Computed values

scheelite-type rubidium perrhenate
functional: HSE06 hybrid DFT
calculated largest gap near EF: 6.001 eV
calculated energy of the lowest unoccupied state relative to the highest occupied state: 6.001 eV

AlFe₂W(110) [P4/mmm, tetragonal], 8.1 Å film
functional: EAM (force field)
surface energy σ: 2.0 J/m^2

AlB₃P₂As₂ [P3m1, trigonal], point defect Va_As⁰ (4-fold site), 32-atom cell
functional: GFN1-xTB (tight binding)
density of states within about 0.4 eV of the Fermi energy: 0.192 states/eV per atom

V₃ZrC₄(112̄0) [R3̄m, rhombohedral], 7.5 Å film
functional: r2SCAN meta-GGA
density of states within about 0.2 eV of the Fermi energy: 0.462 states/eV per atom

Ba3Ga2Si2 [C2/m], Al substituting for Si, 1 in 10
functional: DFT (PBEsol)
remark: doubtful: it relaxed to a cell whose proportions differ from the given one's by over 8%
energy of substitution: 0.8 eV

Ag₅Pt₃(110) [P4/mmm, tetragonal], 7.9 Å film
functional: r2SCAN meta-GGA
average nearest-neighbor distance ⟨dNN⟩: 2.784 angstrom
height difference between the highest and lowest nuclei in the film: 6.159 angstrom
separation of the closest pair of atoms: 2.664 angstrom

In4AlAsSb4 [I-4m2]
functional: r2SCAN meta-GGA
calculated energy band gap: 0.3 eV

AlAuTa₂(110) [P4/mmm, tetragonal], 8.1 Å film
functional: r2SCAN meta-GGA
average nearest-neighbor distance ⟨dNN⟩: 2.791 angstrom
height difference between the highest and lowest nuclei in the film: 6.114 angstrom
separation of the closest pair of atoms: 2.763 angstrom

ScLaC(010) [Pmmn, orthorhombic], 9.2 Å film
functional: r2SCAN+SOC
density of states within about 0.2 eV of the Fermi energy: 0.800 states/eV per atom

Zn₃PtCa₃ [P1̄, triclinic], point defect Cu_Pt, 1 in 4
functional: r2SCAN meta-GGA
a-axis length: 4.235 angstrom
unit-cell parameter b: 5.788 angstrom
c-axis length: 14.57 angstrom
doped-site bond distance d_avg, averaged over the 4 nearest neighbours: 2.514 angstrom
ΔV_atom/V_atom: -0.208 %

Pt₈YLa₃ [Cm, monoclinic], point defect Ba_La (next to 4 La and 12 Pt), 1 in 9
functional: HSE06 hybrid DFT
remark: doubtful: the average over energy may be far from the value at the Fermi level itself, and can even change the other way
density of states within about 0.4 eV of the Fermi energy: 0.366 states/eV per atom

α-PbO2 [Pbcn], Fe substituting for Pb, 1 in 8
functional: HSE06 hybrid DFT
remark: doubtful: the moment doesn't fit the electron count, so bands are partly filled on this k-mesh
calculated largest gap near EF: 0.390 eV
calculated energy of the lowest unoccupied state relative to the highest occupied state: 0.000 eV
total spin moment per cell: 2.25 Bohr magnetons
largest local spin magnetic moment μ_spin: 2.112 Bohr magnetons
experimental value: undoped PbO2 (β, P42/mnm): optical gap = 1.7 eV

Ni₆HfSb [P4/mmm, tetragonal]
functional: SevenNet-l3i5 (machine-learned potential)
mean atomic volume: 13 Å³ per atom

ZnIrSr₂(112̄0) [R3m, rhombohedral], 6.5 Å film
functional: vdW-DF
remark: doubtful: it includes the strain energy of another functional's geometry
surface energy σ: 0.9 J/m^2

Au₂IrSc [P4/mmm, tetragonal], point defect Hᵢ⁰, 32-atom cell
functional: vdW-DF3-opt2
density of states within about 0.4 eV of the Fermi energy: 0.213 states/eV per atom

Al₆ZrSc₂ [P6/mmm, hexagonal], point defect Hf_Zr, 1 in 6
functional: r2SCAN+SOC
density of states within about 0.4 eV of the Fermi energy: 0.344 states/eV per atom

LaNiO6At [P312], neutral At interstitial, 27-atom cell
functional: r2SCAN+rVV10
total spin moment per cell: 1 Bohr magnetons
largest local spin magnetic moment μ_spin: 0.419 Bohr magnetons

CuPtCoTi [Pmmm, orthorhombic], point defect Li_Cu, 1 in 8
functional: DFT (PBEsol)
density of states within about 0.4 eV of the Fermi energy: 0.406 states/eV per atom

Bi₄Ga₄CdS(010) [R3m, rhombohedral], 4.4 Å film
functional: HISS
calculated direct band gap: 1.910 eV

MnScCsBr₆(112̄0) [P312, trigonal], 3.4 Å film
functional: HSE06 hybrid DFT
conduction band minimum below the vacuum level: 2.9 eV

HfZrSe3Te [C2/m], sheet, 2 layers
functional: HSE06+D3
cleavage energy Ecl: 0.3 J/m^2

dihafnium silicide [I4/mcm, tetragonal], point defect Co_Hf, 1 in 16
functional: r2SCAN meta-GGA
density of states within about 0.4 eV of the Fermi energy: 0.505 states/eV per atom
spin polarisation of the electronic states near the Fermi level: 3.91 %
total spin moment per cell: 2.484 Bohr magnetons
largest local spin magnetic moment μ_spin: 1.819 Bohr magnetons

Bi₂NiRb₂ [Cmcm, orthorhombic]
functional: HSE06 hybrid DFT
net magnetic moment μ: 0.0 μB per atom

GaTaO4 [C2/m]
functional: WC
calculated direct band gap: 3.890 eV